formula & case & method & remark & result \\
\hline
Mo(NH$_{3}$)(PF$_{3}$)$_{5}$/β-Mo$_{2}$N(001) (mixed Mo/N termination) & - & optB88-vdW//rev-vdW-DF2 & the same calculation in rev-vdW-DF2 missed its lab check & ΔE$_{form}$, energy zero set by solid Mo and HF, PH$_{3}$, NH$_{3}$ and H$_{2}$ gases -11.85 eV \\
SiH$_{2}$CH$_{3}$ on the Ru/Si-terminated CsCl-type RuSi(110) surface & - & optB88-vdW//rev-vdW-DF2 & the same calculation in rev-vdW-DF2 missed its lab check & ΔE$_{f}$ (vs. CH$_{4}$(g), SiH$_{4}$(g), H$_{2}$(g)) -1.04 eV \\
atomic Ru adsorbed on Ru(0001) precovered with 1.9 C6H6 per nm² & 1.59 nm² cell & rev-vdW-DF2 & this method missed its lab check on clean surfaces & formation energy relative to Ru(s) 1.58 eV \\
interstitial O in amorphous InGaZnO4 & at a site where it rests at charge 0 as a peroxide ion, with O bonded to Zn at 1.95 Å, Zn at 2.06 Å, and O bonded to Ga at 1.90 Å, In at 2.32 Å, Fermi level at the conduction band minimum, against ½O2 & r2SCAN meta-GGA & a learned potential made the glass; not checked against measurements, and a related check on crystals missed; one site in one model & energy required to form the defect in charge state 0 0.54 eV; energy required to form the defect in charge state -2 -0.70 eV \\